formula & symmetry & system & method & remark & result \\
\hline
monoclinic Mg$_3$W$_2$O$_{10}$ & C2/c, no. 15 & - & r²SCAN+U & - & ΔH$_f$ -2.35 eV atom⁻¹ \\
monoclinic B$_3$AsP$_2$ & Cc, no. 9 & - & r2SCAN meta-GGA & - & magnetic moment 0.00 μ_B/atom \\
VNiSi & P-62m & - & r2SCAN meta-GGA & - & volume per atom 12.2 Å3/atom \\
chalcopyrite-type BeSiP$_2$ & - & (101) surface & r²SCAN+rVV10 & - & surface energy per unit area 1.44 J m⁻² \\
cubic FeNi$_{24}$Ga$_4$Si$_3$ & Pm$\bar{3}$m, no. 221 & - & r2SCAN meta-GGA & - & bulk modulus 217 GPa \\
orthorhombic ReRh & Pnma, no. 62 & - & r2SCAN meta-GGA & - & volume per atom 14.1 Å3/atom \\
monoclinic ZnSCl$_2$ & C2, no. 5 & - & r2SCAN meta-GGA & - & volume per atom 30.4 Å3/atom \\
trigonal NiAl$_2$GeO$_6$ & P$\bar{3}$m1, no. 164 & (10$\bar{1}$0) surface & r²SCAN+U & - & surface energy per unit area 1.31 J m⁻² \\
Ba2Sr2SiTe2 & I212121 & - & r²SCAN+rVV10 & - & bulk modulus 31 GPa \\
hexagonal V$_6$N$_7$ & P$\bar{6}$m2, no. 187 & - & r2SCAN meta-GGA & the magnetic order is undecided & largest local moment 0.24 μB; μ$_{0M}$ 0.09 T; modulus of the electron spin polarization P(E$_F$) 68 %; energy change from FM to the most stable non-FM ordering 0.0 meV per magnetic atom \\
monoclinic ordered Hf$_{1.5}$Ti$_{4.5}$Sn$_3$C$_4$ & Pm, no. 6 & - & r2SCAN meta-GGA & - & ΔH$_f$ -0.81 eV atom⁻¹ \\
orthorhombic ThAsI & Pnma, no. 62 & - & r²SCAN+rVV10 & - & volume per atom 33.2 Å3/atom \\
Ac2Au & Pnma & - & r2SCAN meta-GGA & - & magnetic moment 0.00 μ_B/atom \\
Na2CaSiO4 & P213 & - & r2SCAN meta-GGA & - & ΔH$_f$ -2.61 eV atom⁻¹ \\
Ba2La2Bi2Sb & R-3m & - & r²SCAN+rVV10 & - & bulk modulus 21 GPa \\
tetragonal CuAl$_2$O$_4$ (copper aluminate) & P4$_1$22, no. 91 & (001) surface & r²SCAN+U & may be polar & surface energy per unit area 1.91 J m⁻² \\